Simulation summary

crystal  symmetry  case  method  result  lab value
LiAg2PO4  I-4  -  r²SCAN  theoretical density 5.39 g/cm3; formation energy ΔEcp relative to the most competing phases 9 meV/atom; cohesive energy per atom 4.42 eV atom⁻¹  -
MgTiW3N6  P-31m  -  HSE06  theoretical density 10.49 g/cm3  -
ThTeIF  P21/m  -  r2SCAN+D4  theoretical density 6.73 g/cm3; formation energy ΔEcp relative to the most competing phases 50 meV/atom  -
NiCu3Al7  Cm  -  r²SCAN  theoretical density 4.44 g/cm3; formation energy ΔEcp relative to the most competing phases 25 meV/atom; cohesive energy per atom 4.07 eV atom⁻¹; DOS at EF 0.20 per eV per atom  -
Mg2Rh2PdSn4  P3m1  -  r²SCAN  theoretical density 7.45 g/cm3; formation energy ΔEcp relative to the most competing phases 0 meV/atom; cohesive energy per atom 3.98 eV atom⁻¹; DOS at EF 0.45 per eV per atom  -
RbCuSe  P63/mmc  -  r²SCAN  theoretical density 4.84 g/cm3; cohesive energy per atom 3.17 eV atom⁻¹  -
SrIr2Al2  I4/mmm  nonmagnetic calculation  r²SCAN  theoretical density 9.18 g/cm3; cohesive energy per atom 5.39 eV atom⁻¹; DOS at EF 0.436 per eV per atom  -
BiCuSe2  P63mc  -  r2SCAN+rVV10  theoretical density 7.41 g/cm3; formation energy ΔEcp relative to the most competing phases 25 meV/atom; cohesive energy per atom 3.33 eV atom⁻¹  -
Cs2W3P3  P-6m2  -  GGA-PBE  theoretical density 6.95 g/cm3; formation energy ΔEcp relative to the most competing phases 61 meV/atom; cohesive energy per atom 4.93 eV atom⁻¹; DOS at EF 0.64 per eV per atom  -
Ba2LuCu3O6  P4/mmm  -  r²SCAN  theoretical density 7.01 g/cm3; formation energy ΔEcp relative to the most competing phases 1 meV/atom; cohesive energy per atom 5.21 eV atom⁻¹  -
zinc indium selenide  Pmm2  -  r²SCAN  theoretical density 5.18 g/cm3; formation energy ΔEcp relative to the most competing phases 42 meV/atom; cohesive energy per atom 3.05 eV atom⁻¹  ZnIn2Se4 (defect chalcopyrite, I-4): density = 5.44 g/cm³
Mg2ZnO3  P-3m1  -  r²SCAN  theoretical density 4.75 g/cm3; formation energy ΔEcp relative to the most competing phases 34 meV/atom; cohesive energy per atom 4.73 eV atom⁻¹  -